Calculated properties

When carbon disulfide (CS₂) in Cmce is calculated with r2SCAN+rVV10, the convex hull distance ΔE_hull is 309 meV per atom, the E_coh is 4.31 eV atom⁻¹ and the volumetric mass density is 1.67 g/cm³. As measured, it has a density of 1.554 g/cm³. We ran r2SCAN+rVV10 on O₈OsTc₂ in P-3m1 and found that its m_e* is 0.87 mₑ. When InPd₄Zn₃ in R-3m is calculated with r2SCAN meta-GGA, the real part of the relative permittivity at 633 nm is -8.0 and the imaginary permittivity ε″ at 633 nm is 5.9. We ran r2SCAN meta-GGA on O₁₂PbRb₂W₃ in R-3m and found that its calculated smallest direct gap is 2.98 eV and its calculated SOC-corrected band gap is 2.70 eV. We ran r2SCAN meta-GGA on Ir₃P₂Sr in C2/m and found that its N_4d(E_F) of Sr in states/(eV·Sr atom) is 0.20, its N_5d(E_F) of Ir in states/(eV·Ir atom) is 0.43 and its N_3p(E_F) of P in states/(eV·P atom) is 0.19. We ran r2SCAN shifted to the HSE06 gap on BaInSiH in P3m1 and found that its calculated offset of the absorption onset above the band gap is 0.46 eV, its photon energy at which the direct absorption coefficient reaches 10 μm⁻¹ is 1.66 eV, its linear absorption coefficient (direct transitions, 589 nm) is 30 per μm and its maximum theoretical PV efficiency for a 0.5-micrometer-thick absorber (direct absorption only) is 19.6 %. We ran r2SCAN+U shifted to the HSE06 gap on CrO₆UY in P-31c and found that its photon energy at which the direct absorption coefficient reaches 1 μm⁻¹ is 3.48 eV, its calculated offset of the absorption onset above the band gap is 0.21 eV, its photon energy at which the direct absorption coefficient reaches 10 μm⁻¹ is 4.04 eV, its linear absorption coefficient (direct transitions, 589 nm) is 0.00 per μm and its maximum theoretical PV efficiency for a 0.5-micrometer-thick absorber (direct absorption only) is 1.1 %. We ran r2SCAN+rVV10 on CH3O7PrS in P43 (remark: 4f levels left out) and found that its calculated smallest direct gap is 5.09 eV. We ran r2SCAN+rVV10 on As₂Ba₄P in I-42d and found that its E_f is -1.29 eV atom⁻¹. When BaCuMg₂Se₄ in Cmcm is calculated with r2SCAN meta-GGA, the calculated bandgap energy is 0.00 eV. When AuLi₂Mg₆ in P-3m1 is calculated with r2SCAN meta-GGA, the density of states at the Fermi level with spin-orbit coupling is 0.29 per eV per atom. When AlAu₅Ga in Imma is calculated with r2SCAN meta-GGA, the minimum gold–aluminum bond distance d_min is 2.61 Å and the minimum gold–gallium bond distance d_min is 2.65 Å.